First-principles data

At the HSE level, the (10-10) surface of Mg3La3Au2In [P-62m] (6.5 Å film) shows a calculated band gap Eg of 0.00 eV.
At the r²SCAN level, Be at the Pb position (BePb) in clausthalite (PbSe) (sublattice concentration 1/16) shows a ΔE_sub of 0.43 eV.
According to r²SCAN, a neutral Sn-on-Ag antisite (4-fold site) in La2Ag3CuSn4 [P-4m2] (30-atom cell, from the pure elements) (remark: doubtful) has a formation energy E_f of 0.76 eV.
At the r2SCAN+D3(BJ)-ATM level, a neutral Se vacancy defect (VSe) (site 3 of 7) in TaSn3SSe7 [No. 6] (24-atom cell, chemical potentials of the pure elements) shows a formation energy E_f of 1.80 eV.
According to GGA-PBEsol, a neutral S vacancy in KNa2PO3S [Cm] (32-atom cell, from the pure elements) has a formation energy E_f of 2.99 eV.
At the SevenNet-0 (machine-learned potential) level, VWAsP [No. 31] shows a Voigt–Reuss–Hill shear modulus of 44.50 GPa, an E_VRH of 121.5 GPa, a VRH Poisson's ratio of 0.366, a polycrystalline longitudinal sound velocity of 4.776 km s⁻¹, a transverse elastic wave velocity in the polycrystal of 2.198 km s⁻¹ and a Debye temperature derived from elastic moduli of 296.6 K.
At the HISS level, the (100) surface of In4AlPSb4 [Imm2] (4.4 Å film) shows a calculated band gap Eg of 1.99 eV.
According to MACE-MPA-0 (machine-learned potential), neutral antisite Ga on the Fe sublattice (GaFe) in UFeGa5 [No. 123] (28-atom cell, chemical potentials of the pure elements) has a formation energy E_f of 0.90 eV.
According to HSE, SrTiO3 [No. 160] (remark: doubtful) has a directionally averaged hole effective mass (harmonic mean) of 1.085 mₑ.
According to r²SCAN, a neutral Zr vacancy defect (VZr) in HfZrAsP [No. 164] (32 atoms per supercell) has a DOS within ~0.4 eV of EF of 0.351 states/eV per atom.
At the HSE level, the (100) surface of In2PSb [C2] (17.5 Å film) shows an average nearest-neighbor distance of 2.617 Å, a slab thickness between the outermost nuclei of 16.33 Å and a shortest nearest-neighbor distance of 2.514 Å.
According to r2SCAN+D3(BJ)-ATM, vanadium at the Y position in fergusonite YNbO4 (sublattice concentration 1/8) has a ΔE_sub of 5.32 eV.